Calculated properties

clean amorphous InGaZnO4 surface, reaction AlMe3 → AlMe2* + Me* (dissociative adsorption), cell area 1.16 nm² by r2SCAN+rVV10 (remark: this method missed its lab check on barriers; no saddle was found; one patch of a glass that a learned potential made; the barrier from the intact adsorbed state is unknown) → activation barrier (from the start of the path) 0.00 eV
isolated Rh⁰–Sb⁰ atom pair, CM-frame energies, classical scattering off the repulsive wall of the lowest electronic state found by scalar-relativistic LDA (remark: not checked against measurements) → momentum-transport cross section for collisions at 100 eV 5.24 Å², momentum-transport cross section for collisions at 300 eV 3.44 Å², momentum-transport cross section for collisions at 1000 eV 1.93 Å², momentum-transport cross section for collisions at 3000 eV 1.06 Å²
subsurface interstitial Cl under the Pt(111) surface, 2.1 Cl atoms/nm², most stable site 2.15 to 4.3 Å deep by rev-vdW-DF2 (remark: this method missed its lab check on pure metals; a host atom moved far off its site) → reaction energy for HCl(g) → Cl(absorbed) + ½ H2(g) (negative if exothermic) 4.38 eV, energy with respect to surface-adsorbed Cl 4.98 eV
gas-phase reaction ZrCl4 + H2O → ZrCl3(OH) + HCl by transition-state theory on CCSD(T)//PBE0-D3(BJ) (remark: not checked against measurements; the barrier from the reactants' complex may be much higher) → log10 of the pseudo-first-order rate coefficient (s⁻¹) at 200 °C under 100 Pa of the co-reactant 1.3, log10 of the pseudo-first-order rate coefficient (s⁻¹) at 300 °C under 100 Pa of the co-reactant 1.7, log10 of the pseudo-first-order rate coefficient (s⁻¹) at 400 °C under 100 Pa of the co-reactant 2.0
gas-phase reaction HfCp2Cl2 + H2O → HfCp2Cl(OH) + HCl by r2SCAN-D4//PBE0-D3(BJ) (remark: not checked against measurements) → ΔH_298K for the reaction 40.9 kJ mol⁻¹
a single Mo adatom on Co(0001) with Al in a quarter of its top layer by RPBE (remark: the added element's arrangement is assumed) → adatom–surface-atom exchange energy -0.059 eV
the reaction CH3OH* → CH3O* + H* on Mo(111) by rev-vdW-DF2 (remark: not checked against measurements) → reaction energy with each species adsorbed separately -1.11 eV
elementary step O2* → 2O* on Ru(0001) in the presence of 5.9 C2H5* per nm², supercell area of 1.02 nm² by r2SCAN+rVV10//rev-vdW-DF2 (remark: not checked against measurements; an adsorbed state may be short-lived) → reaction energy with each species adsorbed separately -4.22 eV